First-principles data

[derived from the RPA on formation and cohesion (on r2SCAN's orbitals)] LiHf2H6 (space group I4/mmm): E_form(RPA) normalised by the number of H atoms = -0.627 eV